Calculated properties

Compound	Space group	Case	Theory	Remark	Result
bare InAs(110)	-	etch step *InBr + Br2(g) → *InBr-Br + Br (on 1 As), where Br is shared with In (Br2 splitting its Br-Br bond; once the site has reacted with 1 Br2), 1.57 nm² cell	r²SCAN+rVV10	not checked against measurements	adsorption energy before reaction (negative if bound) -1.04 eV
OOH adsorbed on Rh(111) with an Cl precoverage of 6.0 nm⁻²	-	slab cell with a surface area of 1.01 nm²	r²SCAN+rVV10//rev-vdW-DF2	the same calculation in rev-vdW-DF2 missed its lab check on clean surfaces; an adsorbed state may be short-lived; a bond is so stretched that an adsorbate may be little more than its pieces; includes a transfer of charge that depends on the cell, and is probably overstated; the slab's lower magnetic state isn't used	change in adsorption energy from the clean surface (positive if weaker) 0.40 eV
the aqueous cleavage of the Ge-H bond of GeH3-H by water (helped by NH3)	-	3 further explicit waters, etchant at 1 mol/L, direct path with no adduct	B3LYP-D4/C-PCM	this method missed its lab check; ωB97M-V's barriers for Ge and SiGe are far above those from measured etch rates	Gibbs energy rise at 25 °C (between the two points that set ωB97M-V's barrier) 147.5 kJ/mol
bare (001) surface of the monoclinic polymorph of ZrO2	-	ordered monolayer of the carboxylic acid C13H26O2 (R-COOH → RCOO* + H*, R = dodecyl, H* on a surface anion), 2-molecule cell, 2.48 molecules/nm²	rev-vdW-DF2	this kind of calculation missed its lab check; includes a rearrangement of the surface	monolayer thickness (from the uncoated surface's top atom to the molecules', not counting H) 8.4 Å
the reaction Si(CH3)3(N(C(CH3)(NCH3))(CH3))* → Me-amd* + Si(CH3)3* on Co(0001)	-	Me-amd: N,N'-dimethylacetamidinate	RPBE//rev-vdW-DF2	not checked against measurements	reaction energy (each species adsorbed separately) -0.95 eV
baddeleyite-type hafnium dioxide	-	complex formed by a C-on-O substitution and interstitial Li, charge 0, spin 1/2, on the O site with 4 Hf at a mean 2.20 Å, about C1 symmetry, nucleus: Hf with 6 O at 2.03 to 2.25 Å and 1 C at 2.31 Å, 2.31 Å from the atom with the most spin	r²SCAN on HSE06 geometries	-	net spin on the atom (in its Voronoi cell) 0.094 electrons
cubic scandium(III) oxide	Ia-3, cubic	Ni-on-Sc substitution, lattice site of multiplicity 8 and Wyckoff letter a, bonded to 6 O, bond lengths averaging 2.12 Å	HSE06	-	distance from the Ni atom to its nearest neighbour, O (charge -1) 2.14 Å; displacement of the Ni atom from the lattice site (charge -1) 0.00 Å; distance from the Ni atom to its nearest neighbour, O (charge -2) 1.99 Å; displacement of the Ni atom from the lattice site (charge -2) 0.87 Å
solid Cu(C4H2Cl6N3)2 (C4H2Cl6N3 has SMILES N=C(N=C([NH-])C(Cl)(Cl)Cl)C(Cl)(Cl)Cl)	-	P-1 molecular crystal with 1 formula unit in the primitive unit cell	r²SCAN+rVV10//rev-vdW-DF2	the same calculation in rev-vdW-DF2 missed its lab check on differences between like compounds; melting and decomposition are ignored; a very soft mode may overstate the entropy and pressure	log10 of the vapor pressure in Pa (200 °C) -0.7